Simulation summary

Crystal, Space group, Method, net magnetization [μB/atom]
rhombohedral silver metaniobate (AgNbO3), R3c, GGA-PBEsol, 0.00
orthorhombic Ba3PbO, Imma, r²SCAN, 0.00
trigonal ZrSeS, P-3m1, r²SCAN, 0.00
tetragonal MgBeSn2P4, I-4, HSE, 0.00
rhombohedral Ti3Pd2C2, R-3m, r²SCAN, 0.00
monoclinic Y4Bi2S9, C2/m, HSE06+D3, 0.00
triclinic Hg9Se, P-1, r²SCAN+rVV10, 0.00
monoclinic KC3ON4H, P2_1/c, r²SCAN, 0.00